r2SCAN with a full core hole run on amorphous indium gallium oxide with an atomic In:Ga ratio of 3:1, O atom (neighbours In at 2.09 Å (which has 5 O), In at 2.14 Å (6 O), In at 2.20 Å (6 O), In at 2.31 Å (6 O)), melt-quench model no. 8, without defects, 1 eV smearing, energy calibration from the experimental ZnO peak position (remark: not checked against measurements; a learned potential made the glass) finished: O K-edge absorption intensity at the top of peak 1 of 2 (as a cross section) = 1.17 Mb, peak absorption cross section at the oxygen K edge (2nd peak out of 2) = 0.91 Mb
LAK with a full core hole on r2SCAN geometries run on amorphous InGaZnO4 of low density (5.53 g/cm³), O atom (neighbours Ga at 1.83 Å (which has 4 O), In at 2.09 Å (5 O), In at 2.19 Å (5 O)), defect-free, quenched sample 5, 1 eV broadening, energy scale calibrated to ZnO's measured peak (remark: not checked against measurements; a learned potential made the glass) finished: O K-edge absorption intensity at the top of peak 1 of 3 (as a cross section) = 0.83 Mb, peak absorption cross section at the oxygen K edge (2nd peak out of 3) = 0.98 Mb, absolute height of the 3rd of 3 oxygen K-edge absorption peaks = 0.34 Mb
r2SCAN with a full core hole run on amorphous indium zinc oxide with an atomic In:Zn ratio of 5:1, O atom (neighbours In at 2.00 Å (which has 4 O), In at 2.03 Å (5 O), In at 2.19 Å (5 O); 3.04 Å from the defect) at an O vacancy (charge +2; the missing O was bonded to 1 In and 2 Zn; nearest metals In at 2.4 Å, Zn at 2.4 Å, Zn at 2.7 Å, In at 3.6 Å and In at 3.7 Å), broadening = 1 eV, energy calibrated to expt. ZnO peak (remark: not checked against measurements; a learned potential made the glass) finished: O K-edge absorption intensity at the top of peak 1 of 4 (as a cross section) = 0.73 Mb, peak absorption cross section at the oxygen K edge (2nd peak out of 4) = 0.75 Mb, absolute height of the 3rd of 4 oxygen K-edge absorption peaks = 0.55 Mb, absolute height of the 4th of 4 oxygen K-edge XAS peaks = 0.40 Mb
r2SCAN with a full core hole run on amorphous indium gallium zinc oxide with an atomic ratio of In:Ga:Zn = 2:2:1, O atom (neighbours Ga at 1.87 Å (which has 4 O), Zn at 1.97 Å (4 O), Zn at 2.07 Å (5 O), In at 2.36 Å (6 O)), melt-quench model no. 7, without defects, 1 eV smearing, energy calibration from the experimental ZnO peak position (remark: not checked against measurements; a learned potential made the glass) finished: O K-edge XANES peak cross-section (only peak) = 1.32 Mb
LAK with a full core hole on r2SCAN geometries run on amorphous In-Zn oxide (In:Zn = 1:5), O atom (of a hydroxyl; neighbours Zn at 1.95 Å (which has 4 O), Zn at 2.07 Å (4 O), Zn at 2.17 Å (4 O); H at 1.011 Å; 1.01 Å from the defect) at interstitial H (charge +1; as a hydroxyl; nearest metals Zn at 2.3 Å, Zn at 2.4 Å, Zn at 2.8 Å, Zn at 2.8 Å and Zn at 2.8 Å), 1 eV broadening, energy scale calibrated to ZnO's measured peak (remark: not checked against measurements; a learned potential made the glass) finished: O K-edge absorption intensity at the top of peak 1 of 2 (as a cross section) = 1.05 Mb, peak absorption cross section at the oxygen K edge (2nd peak out of 2) = 1.52 Mb
LAK with a full core hole on r2SCAN geometries run on amorphous In-Ga oxide (In:Ga = 1:5), O atom (neighbours Ga at 1.83 Å (which has 4 O), Ga at 1.95 Å (5 O), In at 2.07 Å (4 O); 2.74 Å from the defect) at an O vacancy (charge +2; the missing O was bonded to 1 In and 2 Ga; nearest metals Ga at 2.2 Å, Ga at 2.4 Å, Ga at 2.8 Å, Ga at 2.8 Å and In at 2.9 Å), 1 eV broadening, energy scale calibrated to ZnO's measured peak (remark: not checked against measurements; a learned potential made the glass) finished: O K-edge absorption intensity at the top of peak 1 of 5 (as a cross section) = 0.94 Mb, peak absorption cross section at the oxygen K edge (2nd peak out of 5) = 0.99 Mb, absolute height of the 3rd of 5 oxygen K-edge absorption peaks = 0.69 Mb, absolute height of the 4th of 5 oxygen K-edge XAS peaks = 0.40 Mb, absolute height of the 5th of 5 oxygen K-edge XAS peaks = 0.47 Mb
LAK with a full core hole on r2SCAN geometries run on amorphous Ga-Zn oxide (Ga:Zn = 1:5), O atom (neighbours Zn at 1.87 Å (which has 4 O), Zn at 1.89 Å (4 O), Zn at 1.90 Å (4 O)), defect-free, quenched sample 3, 1 eV broadening, energy scale calibrated to ZnO's measured peak (remark: not checked against measurements; a learned potential made the glass) finished: O K-edge absorption intensity at the top of peak 1 of 3 (as a cross section) = 1.00 Mb, peak absorption cross section at the oxygen K edge (2nd peak out of 3) = 0.43 Mb, absolute height of the 3rd of 3 oxygen K-edge absorption peaks = 0.47 Mb
r2SCAN with half a core hole run on amorphous gallium zinc oxide with an atomic Ga:Zn ratio of 1:1, O atom (neighbours Ga at 1.75 Å (which has 3 O), Zn at 1.89 Å (4 O), Zn at 1.91 Å (4 O); 3.47 Å from the defect) at an O vacancy (charge +2; the missing O was bonded to 2 Ga and 1 Zn; nearest metals Zn at 2.0 Å, Ga at 2.2 Å, Ga at 2.9 Å, Zn at 3.3 Å and Ga at 3.5 Å), broadening = 1 eV, energy calibrated to expt. ZnO peak (remark: not checked against measurements; a learned potential made the glass) finished: O K-edge absorption intensity at the top of peak 1 of 4 (as a cross section) = 1.17 Mb, peak absorption cross section at the oxygen K edge (2nd peak out of 4) = 1.07 Mb, absolute height of the 3rd of 4 oxygen K-edge absorption peaks = 0.57 Mb, absolute height of the 4th of 4 oxygen K-edge XAS peaks = 0.63 Mb
r2SCAN with a full core hole run on amorphous gallium zinc oxide with an atomic Ga:Zn ratio of 2:1, O atom (of a hydroxyl; neighbours Ga at 1.89 Å (which has 4 O), Zn at 2.15 Å (4 O), Zn at 2.15 Å (5 O); H at 0.977 Å; 0.98 Å from the defect) at interstitial H (charge +1; as a hydroxyl; nearest metals Ga at 2.3 Å, Zn at 2.6 Å, Zn at 2.6 Å, Ga at 3.1 Å and Zn at 3.1 Å), broadening = 1 eV, energy calibrated to expt. ZnO peak (remark: not checked against measurements; a learned potential made the glass) finished: O K-edge absorption intensity at the top of peak 1 of 2 (as a cross section) = 1.59 Mb, peak absorption cross section at the oxygen K edge (2nd peak out of 2) = 0.37 Mb
r2SCAN with half a core hole run on amorphous indium gallium zinc oxide with an atomic ratio of In:Ga:Zn = 3:2:1, O atom (neighbours In at 2.05 Å (which has 4 O), In at 2.11 Å (6 O), In at 2.28 Å (6 O)), melt-quench model no. 5, without defects, 1 eV smearing, energy calibration from the experimental ZnO peak position (remark: not checked against measurements; a learned potential made the glass) finished: O K-edge absorption intensity at the top of peak 1 of 2 (as a cross section) = 1.41 Mb, peak absorption cross section at the oxygen K edge (2nd peak out of 2) = 0.81 Mb
r2SCAN with a full core hole run on amorphous indium gallium oxide with an atomic In:Ga ratio of 2:1, O atom (of a hydroxyl; neighbours Ga at 1.96 Å (which has 5 O), Ga at 2.28 Å (5 O), In at 2.28 Å (6 O); H at 0.990 Å; 0.99 Å from the defect) at interstitial H (charge +1; as a hydroxyl; nearest metals Ga at 2.4 Å, In at 2.6 Å, Ga at 2.7 Å, In at 2.7 Å and Ga at 2.8 Å), broadening = 1 eV, energy calibrated to expt. ZnO peak (remark: not checked against measurements; a learned potential made the glass) finished: O K-edge absorption intensity at the top of peak 1 of 3 (as a cross section) = 1.17 Mb, peak absorption cross section at the oxygen K edge (2nd peak out of 3) = 1.42 Mb, absolute height of the 3rd of 3 oxygen K-edge absorption peaks = 1.28 Mb
r2SCAN with a full core hole run on amorphous In-Ga-Zn oxide (In:Ga:Zn = 2:1:3), O atom (neighbours Ga at 1.92 Å (which has 4 O), In at 2.19 Å (6 O), In at 2.21 Å (5 O), In at 2.43 Å (6 O); 2.69 Å from the defect) at an O vacancy (charge +2; the missing O was bonded to 3 In and 1 Zn; nearest metals In at 2.2 Å, Zn at 2.4 Å, In at 2.4 Å, In at 2.5 Å and Zn at 2.8 Å), 1 eV broadening, energy scale calibrated to ZnO's measured peak (remark: not checked against measurements; a learned potential made the glass) finished: O K-edge absorption intensity at the top of peak 1 of 2 (as a cross section) = 1.38 Mb, peak absorption cross section at the oxygen K edge (2nd peak out of 2) = 0.72 Mb
LAK with a full core hole on r2SCAN geometries run on amorphous indium gallium zinc oxide with an atomic ratio of In:Ga:Zn = 1:3:2, O atom (neighbours Ga at 1.88 Å (which has 5 O), Ga at 1.92 Å (5 O), Ga at 1.93 Å (5 O), In at 2.39 Å (6 O)), melt-quench model no. 8, without defects, 1 eV smearing, energy calibration from the experimental ZnO peak position (remark: not checked against measurements; a learned potential made the glass) finished: O K-edge absorption intensity at the top of peak 1 of 3 (as a cross section) = 1.19 Mb, peak absorption cross section at the oxygen K edge (2nd peak out of 3) = 0.63 Mb, absolute height of the 3rd of 3 oxygen K-edge absorption peaks = 0.83 Mb
r2SCAN with a full core hole run on amorphous gallium zinc oxide with an atomic Ga:Zn ratio of 5:1, O atom (neighbours Ga at 1.86 Å (which has 4 O), Ga at 1.86 Å (4 O), Ga at 1.90 Å (4 O)), melt-quench model no. 7, without defects, 1 eV smearing, energy calibration from the experimental ZnO peak position (remark: not checked against measurements; a learned potential made the glass) finished: O K-edge absorption intensity at the top of peak 1 of 2 (as a cross section) = 1.15 Mb, peak absorption cross section at the oxygen K edge (2nd peak out of 2) = 1.32 Mb
r2SCAN with a full core hole run on amorphous indium gallium zinc oxide with an atomic ratio of In:Ga:Zn = 2:1:1, O atom (neighbours Ga at 1.85 Å (which has 4 O), Ga at 1.95 Å (4 O), In at 2.19 Å (6 O), Zn at 2.29 Å (4 O)), melt-quench model no. 8, without defects, 1 eV smearing, energy calibration from the experimental ZnO peak position (remark: not checked against measurements; a learned potential made the glass) finished: O K-edge absorption intensity at the top of peak 1 of 2 (as a cross section) = 1.39 Mb, peak absorption cross section at the oxygen K edge (2nd peak out of 2) = 0.80 Mb
r2SCAN with a full core hole run on amorphous indium gallium oxide with an atomic In:Ga ratio of 1:1, O atom (neighbours Ga at 1.84 Å (which has 4 O), Ga at 1.84 Å (4 O), In at 2.16 Å (6 O); 3.86 Å from the defect) at an O vacancy (charge 0; the missing O was bonded to 1 In and 2 Ga; nearest metals Ga at 1.4 Å, In at 1.9 Å, Ga at 2.2 Å, In at 3.6 Å and Ga at 3.7 Å), broadening = 1 eV, energy calibrated to expt. ZnO peak (remark: not checked against measurements; a learned potential made the glass) finished: O K-edge absorption intensity at the top of peak 1 of 4 (as a cross section) = 1.13 Mb, peak absorption cross section at the oxygen K edge (2nd peak out of 4) = 0.90 Mb, absolute height of the 3rd of 4 oxygen K-edge absorption peaks = 0.71 Mb, absolute height of the 4th of 4 oxygen K-edge XAS peaks = 0.51 Mb
r2SCAN with a full core hole run on amorphous In-Zn oxide (In:Zn = 1:2), O atom (neighbours In at 2.05 Å (which has 4 O), In at 2.15 Å (5 O), In at 2.27 Å (5 O); 2.35 Å from the defect) at an O vacancy (charge +2; the missing O was bonded to 2 In and 2 Zn; nearest metals Zn at 2.2 Å, In at 2.5 Å, Zn at 2.6 Å, In at 2.6 Å and Zn at 3.3 Å), 1 eV broadening, energy scale calibrated to ZnO's measured peak (remark: not checked against measurements; a learned potential made the glass) finished: O K-edge absorption intensity at the top of peak 1 of 4 (as a cross section) = 1.02 Mb, peak absorption cross section at the oxygen K edge (2nd peak out of 4) = 0.66 Mb, absolute height of the 3rd of 4 oxygen K-edge absorption peaks = 0.81 Mb, absolute height of the 4th of 4 oxygen K-edge XAS peaks = 0.32 Mb
r2SCAN with a full core hole run on amorphous indium gallium zinc oxide with an atomic ratio of In:Ga:Zn = 1:4:1, O atom (neighbours Ga at 1.81 Å (which has 4 O), Ga at 1.82 Å (4 O), Zn at 2.03 Å (5 O)), melt-quench model no. 3, without defects, 1 eV smearing, energy calibration from the experimental ZnO peak position (remark: not checked against measurements; a learned potential made the glass) finished: O K-edge absorption intensity at the top of peak 1 of 3 (as a cross section) = 1.17 Mb, peak absorption cross section at the oxygen K edge (2nd peak out of 3) = 0.71 Mb, absolute height of the 3rd of 3 oxygen K-edge absorption peaks = 0.43 Mb
LAK with a full core hole on r2SCAN geometries run on amorphous indium gallium zinc oxide with an atomic ratio of In:Ga:Zn = 3:1:1, O atom (of a hydroxyl; neighbours Zn at 1.94 Å (which has 4 O), In at 2.29 Å (5 O), In at 2.33 Å (6 O); H at 0.969 Å; 0.97 Å from the defect) at interstitial H (charge +1; as a hydroxyl; nearest metals Zn at 2.3 Å, Zn at 2.5 Å, In at 2.6 Å, In at 2.8 Å and In at 2.8 Å), broadening = 1 eV, energy calibrated to expt. ZnO peak (remark: not checked against measurements; a learned potential made the glass; includes a lasting rearrangement of the glass) finished: O K-edge absorption intensity at the top of peak 1 of 3 (as a cross section) = 1.42 Mb, peak absorption cross section at the oxygen K edge (2nd peak out of 3) = 0.76 Mb, absolute height of the 3rd of 3 oxygen K-edge absorption peaks = 0.58 Mb
r2SCAN with a full core hole run on amorphous indium gallium zinc oxide with an atomic ratio of In:Ga:Zn = 5:1:3, O atom (neighbours In at 2.07 Å (which has 5 O), In at 2.10 Å (5 O), In at 2.18 Å (5 O), In at 2.46 Å (6 O)), melt-quench model no. 5, without defects, 1 eV smearing, energy calibration from the experimental ZnO peak position (remark: not checked against measurements; a learned potential made the glass) finished: O K-edge absorption intensity at the top of peak 1 of 2 (as a cross section) = 0.97 Mb, peak absorption cross section at the oxygen K edge (2nd peak out of 2) = 1.12 Mb
LAK with a full core hole on r2SCAN geometries run on amorphous indium gallium zinc oxide with an atomic ratio of In:Ga:Zn = 10:1:1, O atom (neighbours Ga at 1.89 Å (which has 4 O), In at 2.13 Å (5 O), In at 2.19 Å (6 O)), melt-quench model no. 5, without defects, 1 eV smearing, energy calibration from the experimental ZnO peak position (remark: not checked against measurements; a learned potential made the glass) finished: O K-edge absorption intensity at the top of peak 1 of 3 (as a cross section) = 0.92 Mb, peak absorption cross section at the oxygen K edge (2nd peak out of 3) = 0.90 Mb, absolute height of the 3rd of 3 oxygen K-edge absorption peaks = 0.38 Mb